DFT results

Calculations on Ta4Nb3Cr (P4/mmm) with r2SCAN yield an unsigned on-site spin magnetic moment (Cr, w/ SOC) of 1.06 Bohr magnetons.
With r2SCAN, we obtain for orthorhombic Sn4Mg4Ba3 (Immm) an ε1 at 633 nm of 18 and an optical dielectric constant (imaginary part, 633 nm) of 25.
Calculations on cadmium chromium sulfide thiospinel with r2SCAN yield a density of states effective mass for electrons of 0.20 m_0, a 300 K effective density of conduction-band states NC of 2.2e+18 cm^-3, a spacing of the two lowest conduction bands in the spin channel of the CBM of 0.46 eV, an energy distance to the bottom of the conduction band of opposite spin of 0.26 eV, an effective mass of holes of 3.3 m_0 and a DOS effective mass m*_DOS (holes) of 9.3 m_0.
Calculations on monoclinic Sn5In12Mg2 (C2/m) with r2SCAN yield a shortest In–In distance of 2.99 Å, a dNN(In–Sn) of 3.00 Å and a dNN(Mg–In) of 3.01 Å.
With r2SCAN, we obtain for tetragonal Pd2La5As (I4/mcm) a magnetic moment per atom of 0.07 μ_B/atom.
With r2SCAN, we obtain for Ca2Au4ZnSn3 (P-4m2) a ⟨q_Bader⟩(Ca) of 1.47 e, a ⟨q_Bader⟩(Au) of -1.05 e, a ⟨q_Bader⟩(Zn) of 0.34 e and a ⟨q_Bader⟩(Sn) of 0.30 e.
Calculations on orthorhombic ZnAg2Ca (Cmcm) with r2SCAN yield an unscreened Drude plasma energy of 5.13 eV, a minimum principal-axis bare plasma energy ħω_p,min of 4.84 eV, an energy of the lowest-lying plasmon of 8.22 eV, a Q_LSP (−ε′/ε″) at 633 nm of 1.8, an αs (opaque sample) of 21 % and a luminous transmittance of a 10 nm thick film of 40 %.
Calculations on monoclinic Zn5Ni2Ti4 (P2/m) with r2SCAN yield a ρλ figure of merit along the worst transport axis of 25.0 ×10⁻¹⁶ Ω m² and a transport spin polarization of -8 %.